Calculated properties

cubic IrAl (space group Pm-3m), P trapped at a vacancy of Al, P coordination: 8 Ir + 6 Al, vacancy E_f included, P ref.: PH3 with H2 evolved, Al ref.: pure element / r2SCAN (remark: not checked against measurements; the real crystal is probably full of vacancies, unlike this ideal one) / E_sol (no ZPE) 3.98 eV / E_sol (with ZPE) 3.77 eV
amorphous mixed oxide of indium, gallium and zinc in the atomic proportions 2:3:1, In atom (bonded to 5 O and 1 H; to 6 O without the defect; 1.89 Å from the defect) at an O vacancy holding one H (charge +1; as H on metal; the missing O was bonded to 2 In and 1 Ga; nearest metals Ga at 1.7 Å, In at 2.1 Å, In at 3.3 Å, In at 3.5 Å and Ga at 3.6 Å) / HSE06 on r2SCAN geometries (remark: such values missed their lab check, which had only other elements; a learned potential made the glass) / ¹¹⁵In NMR quadrupolar coupling parameter C_Q -201 MHz
amorphous mixed oxide of indium, gallium and zinc in the atomic proportions 2:1:1, Ga atom (neighbours O at 1.78, 1.79 and 1.82 Å; H at 1.71 Å; nearest metal In at 3.14 Å; 1.71 Å from the defect) at an O vacancy holding one H (charge +1; as H on metal; the missing O was bonded to 3 In and 1 Ga; nearest metals In at 2.0 Å, Ga at 2.0 Å, In at 2.7 Å, In at 3.3 Å and Ga at 3.6 Å) / LAK on r2SCAN geometries (remark: such values missed their lab check; a learned potential made the glass) / C_Q (e²qQ/h) of ⁷¹Ga 21.6 MHz / electric field gradient asymmetry parameter 0.29
N_O in amorphous In-Ga-Zn-O (In:Ga:Zn = 1:4:1), averaged over sites / r2SCAN (remark: a learned potential made the glass; not checked against measurements, and a related check on crystals missed) / (+/-) level relative to the valence band maximum 0.92 eV
diamond-cubic Ge (space group Fd-3m), Sn on Ge's site, neutral / HSE06 (partly with r2SCAN force constants) + T-matrix and Boltzmann transport (remark: the same calculation in r2SCAN missed its lab check) / lattice thermal conductivity κ_L (300 K, 1e17 defects/cm³) 66.5 W/(m K) / phonon thermal conductivity at room temperature and a defect density of 1 × 10¹⁸ cm⁻³ 66.2 W/(m K) / lattice thermal conductivity κ_l (300 K, 1e19 defects/cm³) 64.1 W/(m K) / lattice thermal conductivity (LTC) with 1 × 10^20 defects/cm^3 at room temperature 53.4 W/(m K) / 300 K lattice thermal conductivity at a defect density of 1E21 cm-3 32.4 W/(m K)
PH3 on fluorinated wurtzite ZnO(10-10), surface F density 11.9 × 10¹⁴ cm⁻², molecular adsorbate, areal density 0.75 nm⁻² / ωB97M-V//r2SCAN+rVV10 (remark: not checked against measurements; the surface is metastable, as it has a lower form; a bond of the surface opens) / adsorbate binding energy E_b (more negative = stronger binding) -0.77 eV
clean Si0.5Ge0.5(001)-2×1, band of the bend of SiH bonded to two Cl and Si (the higher in wavenumber of 2 such; one mode per cell) at the reacting site after the step SiH2Cl2(g) → SiHCl2* + H* (at the two atoms of one dimer (bare Si and bare Si)), cell area 2.5 nm² / rev-vdW-DF2 (remark: the product may have lower forms) / ν̃_harm 744 cm⁻¹
GeCl4 on the bare tungsten (110) surface, coverage 0.88 per nm², reacted: split into GeCl (on W) and 3 × Cl (on W), 3 Ge-Cl bonds opened / r2SCAN+rVV10 / non-local van der Waals contribution to the adsorption energy -0.79 eV